Calculated properties

Mg2 O6 Sb1 Sc1 in R3 by r2SCAN => volume 11 Å³ per atom
Ga3 N1 O3 in Ima2 by r2SCAN => formation energy -1.6 eV per atom